Calculated properties

Formula, Space group, Case, Functional, Remark, Formation energy [eV per atom], measured
ScCoB2, Amm2, -, r2SCAN meta-GGA, doubtful: it relaxed to a cell whose proportions differ from the given one's by over 8%, -0.31, -
CsSrSb, P4/nmm, -, r2SCAN meta-GGA, -, -1.01, -
SrCaMg4In2O2, P4/mmm, 2 + 2 superlattice, OFR2, doubtful: it includes the strain energy of another functional's geometry, -1.07, -
TaNbB3, Amm2, 1 + 1 superlattice, r2SCAN-L, doubtful: it includes the strain energy of another functional's geometry, -0.73, -
YPt2Pb, P63/mmc, -, SCAN+rVV10, doubtful: it includes the strain energy of another functional's geometry, -0.91, -
InHS, P-1, -, RPA@r2SCAN, -, -0.47, -
BaSiGe, P2/c, 2 + 2 superlattice, DFT (PBEsol), -, -0.48, -
Mo2C, P-3m1, -, rev-vdW-DF2, -, -0.12, Mo2C (phase not stated): formation enthalpy = -10.9 kcal/mol (298 K)